{"formula": "reduced-density amorphous InGaZnO4 (ρ = 4.75 g cm⁻³)", "case": "O atom (neighbours Ga at 1.88 Å (which has 4 O), In at 2.04 Å (4 O), In at 2.19 Å (4 O); 3.09 Å from the defect) at an O vacancy (charge +2; the missing O was bonded to 1 In, 1 Ga and 1 Zn; nearest metals In at 2.4 Å, Zn at 2.5 Å, Ga at 3.0 Å, Ga at 3.4 Å and Zn at 3.8 Å)", "xc": "HSE06 ΔSCF on r2SCAN geometries", "remark": "not checked against measurements; a learned potential made the glass; includes a lasting rearrangement of the glass; without the cell's charged background, about 0.2 eV higher per unit of positive charge", "oxygen 1s core-level binding energy minus its mean value in the film without defects [eV]": 0.57}
{"formula": "a-SiO2 (4.1 OH/nm²)", "case": "O atom (in C7H6O; bonded to C, and to Si of the surface; accepting an H bond from O) of reacted benzaldehyde (inserted into a surface Si-O bond), at a coverage of 0.69/nm²", "xc": "PBEsol ΔSCF on r2SCAN+rVV10 geometries", "remark": "not checked against measurements; one small patch, and a learned potential made the glass; the surface is metastable, as it has a lower form; other products may be lower", "core-level O 1s binding-energy shift (relative to O bonded to C in gaseous benzaldehyde) [eV]": 0.95}
{"formula": "SiO2 film on the Si(111) substrate", "case": "O atom (bonded to 2 Si at 1.60 to 1.66 Å with an angle of 150°; 3.7 Å from the defect's centre; 0.9 Å into the amorphous SiO2 from the interface) at a Si dangling bond (backed by three Si, a centre of the Pb family) (charge -1; 0.3 Å into the Si from the interface) in a stack", "xc": "PBEsol ΔSCF on HSE06 geometries", "remark": "atoms' shifts narrowly missed their lab check; one small model of the interface", "O 1s BE shift (reference: mean peak position inside the amorphous SiO2, defect absent) [eV]": -1.28, "O 1s initial-state shift with respect to the average binding energy in the interior of the amorphous SiO2 without the defect [eV]": -0.24, "O 1s binding energy shift arising from final-state effects, relative to the average line inside the amorphous SiO2 in the absence of the defect [eV]": -1.04}
{"formula": "corundum (aluminium oxide)", "case": "silicon–hydrogen complex (Si_Al–H_i), charge 0, atom: O with 3 Al at 1.74 to 1.82 Å and 1 O at 2.27 Å, 1.8 Å from the defect", "xc": "PBEsol ΔSCF on r2SCAN geometries", "remark": "such values missed their lab check", "O 1s binding energy shift with respect to the pristine bulk [eV]": -1.66}
{"formula": "amorphous HfO2 with 6.7 OH per nm²", "case": "O atom (in C2F3O2; bonded to C, and to Hf of the surface; one of 2 alike) of reacted CF3COOH (split into C2F3O2 (on Hf) and H (on O)), coverage 0.84 per nm²", "xc": "r2SCAN ΔSCF on r2SCAN+rVV10 geometries", "remark": "not checked against measurements; one small patch, and a learned potential made the glass; other products may be lower", "O 1s core-level shift with respect to C-bound O in gaseous CF3COOH [eV]": -2.61, "initial-state part of BE(O 1s) − BE(1s of C-bonded O in CF3COOH gas) [eV]": -0.81, "final-state contribution to the O 1s core-level shift relative to O bonded to C in gas-phase CF3COOH [eV]": -1.80}
{"formula": "sinoite (disilicon dinitride oxide)", "case": "oxygen–hydrogen complex (O_N–H_i), charge 0, atom: O with 2 Si at 1.63 Å, part of the defect", "xc": "HSE06 ΔSCF on r2SCAN geometries", "remark": "such values missed their lab check", "O 1s binding energy shift with respect to the pristine bulk [eV]": 0.26}
{"formula": "amorphous HfO2 and amorphous SiO2 between TiN(001) electrodes with 1.7 more O per nm²", "case": "O atom (bonded to 3 Hf at 2.02 to 2.12 Å; 4.2 Å into the amorphous HfO2 from the electrode's outer plane) in a stack", "xc": "PBEsol ΔSCF on r2SCAN geometries", "remark": "atoms' shifts narrowly missed their lab check; one small model of the interface; the shift's zero is unsure by a few tenths of an eV", "O 1s binding energy shift relative to the average in amorphous HfO2 at 3 to 5.5 Å from the metal [eV]": 0.20, "initial-state component of the O 1s BE shift (vs. mean BE 3–5.5 Å from the metal in a-HfO2) [eV]": 0.21, "final-state contribution to the O 1s core-level shift relative to the mean line in amorphous HfO2 3 to 5.5 Å from the metal [eV]": -0.01}